Compound; Symmetry; System; Theory; Remark; Result
trimethylsilylated α-cristobalite SiO2(101) (2.4 OSiMe3/nm², 2.4 OH/nm²); -; band of the antisymmetric deformation of CH3 bonded to Si (24 modes per cell), supercell cross-section 1.6 nm²; PBEsol; "such values missed their lab check in r2SCAN+rVV10; one of several forms of this termination"; intensity-weighted mean harmonic frequency 1385 cm-1
hydroxylated monoclinic ZrO2(-111), with 2.3 terminal OH, 2.3 bridging OH and 2.3 H2O per nm²; -; "band of the bend of OH bonded to two Zr (the higher in wavenumber of 2 such; 3 modes per cell), 1.3 nm² cell"; r2SCAN+rVV10; such values missed their lab check in r2SCAN+rVV10; "intensity-weighted mean harmonic frequency 910 cm-1; harmonic vibrational frequency upon H-to-D isotopic substitution 663 cm-1"
H-covered Si(001)-2×1; -; "band of the scissor of GeH2 bonded to two Si (one mode per cell) at the reacting site before the step H* + H* → H2(g) (with both atoms from the first of two neighbouring top atoms that aren't dimerised (SiH-H and GeH-H); each site atom also has an outer H), 2.4 nm² cell"; rev-vdW-DF2; -; harmonic normal-mode frequency 814 cm-1
hydroxylated monoclinic HfO2(001), with 7.6 bridging OH per nm²; -; band of the O-H stretch of hydrogen-bonded OH bonded to two Hf (3 modes per cell) at the reacting site before the step O-H* + HfCl4 → O-HfCl3* + HCl, 1.1 nm² cell; r2SCAN+rVV10; such values missed their lab check in r2SCAN+rVV10; "intensity-weighted mean harmonic frequency 3441 cm-1; harmonic vibrational frequency upon H-to-D isotopic substitution 2505 cm-1"
gaseous AlH2⁺; -; singlet, cation of: aluminium dihydride; ωB97X-D3(BJ); -; "vibrational wavenumber in the harmonic approximation (mode 1 out of 4, lowest first) 568 cm-1; vibrational wavenumber in the harmonic approximation (mode 2 out of 4, lowest first) 568 cm-1; vibrational wavenumber in the harmonic approximation (mode 3 out of 4, lowest first) 2061 cm-1; vibrational wavenumber in the harmonic approximation (mode 4 out of 4, lowest first) 2145 cm-1"
gaseous SiOI⁺; -; singlet, cation of: iodooxosilicon; ωB97X-D3(BJ); -; "vibrational wavenumber in the harmonic approximation (mode 1 out of 4, lowest first) 188 cm-1; vibrational wavenumber in the harmonic approximation (mode 2 out of 4, lowest first) 189 cm-1; vibrational wavenumber in the harmonic approximation (mode 3 out of 4, lowest first) 389 cm-1; vibrational wavenumber in the harmonic approximation (mode 4 out of 4, lowest first) 1360 cm-1"
OH-terminated α-Al2O3(0001) with 15.3 bridging OH nm⁻²; -; "band of the Al-O stretch of OH bonded to two Al (mixed with the bend of OH bonded to two Al; motion of the slab's own bonds; 5 modes per cell) at the reacting site before the step O-H* + O-HfCl3* → (O)2HfCl2* + HCl (earlier: HfCl4 binds at O-H and loses Cl as HCl), supercell cross-section 1.4 nm²"; PBEsol; "such values missed their lab check in r2SCAN+rVV10; less sure, as it couples to atoms that were held"; intensity-weighted mean harmonic frequency 679 cm-1
gaseous BH2Br⁺; -; doublet, cation of: bromoborane; ωB97X-D3(BJ); -; "vibrational wavenumber in the harmonic approximation (mode 1 out of 6, lowest first) 398 cm-1; vibrational wavenumber in the harmonic approximation (mode 2 out of 6, lowest first) 571 cm-1; vibrational wavenumber in the harmonic approximation (mode 3 out of 6, lowest first) 848 cm-1; vibrational wavenumber in the harmonic approximation (mode 4 out of 6, lowest first) 969 cm-1; vibrational wavenumber in the harmonic approximation (mode 5 out of 6, lowest first) 2537 cm-1; vibrational wavenumber in the harmonic approximation (mode 6 out of 6, lowest first) 2667 cm-1"
Ge(100)-(2×1) with the dangling bond of each dimer atom saturated by H; -; "band of the antisymmetric deformation of CH3 bonded to N (mixed with the antisymmetric deformation of CH3 bonded to C; scissor of CH2 bonded to C and N; the higher in wavenumber of 2 such; 4 modes per cell) at the reacting site after the step Ge-H* + Hf(NEtMe)4 → Ge-Hf(NEtMe)3* + HNEtMe, supercell cross-section 1.3 nm²"; r2SCAN+rVV10; the product may have lower forms; "intensity-weighted mean harmonic frequency 1503 cm-1; harmonic vibrational frequency upon H-to-D isotopic substitution 1077 cm-1"
gaseous TaO2F⁺; -; doublet, cation of: fluorodioxotantalum; ωB97X-D3(BJ); -; "vibrational wavenumber in the harmonic approximation (mode 1 out of 6, lowest first) 190 cm-1; vibrational wavenumber in the harmonic approximation (mode 2 out of 6, lowest first) 220 cm-1; vibrational wavenumber in the harmonic approximation (mode 3 out of 6, lowest first) 252 cm-1; vibrational wavenumber in the harmonic approximation (mode 4 out of 6, lowest first) 596 cm-1; vibrational wavenumber in the harmonic approximation (mode 5 out of 6, lowest first) 754 cm-1; vibrational wavenumber in the harmonic approximation (mode 6 out of 6, lowest first) 1033 cm-1"
zinc-blende gallium arsenide; F-43m, No. 216; nitrogen–vacancy complex (N_As–V_As), charge -1, C1 symmetry, local vibrational mode: the highest of 3; r²SCAN; -; "mode frequency (harmonic) 471 cm-1; harmonic frequency calculated in the 64-atom host supercell with one k-point 471 cm-1; ν̃_harm (¹⁴N → ¹⁵N at the defect's N) 456 cm-1"
BN; F-43m; vacancy of B next to interstitial H, charge 0, C3v symmetry, local vibrational mode: the only one, mainly a stretch of N-H; PBEsol at r2SCAN's lattice; -; mode frequency (harmonic) 3099 cm-1